Computed values

formula; method; remark; log10 k_des(200 °C) in s⁻¹; log10 k_des(300 °C) in s⁻¹; log10 k_des(400 °C) in s⁻¹
adsorbed Al(CH3)2I on Cu(111); detailed balance with unit sticking on rev-vdW-DF2; this method missed its lab check on binding energies; 0.1; 3.0; 5.0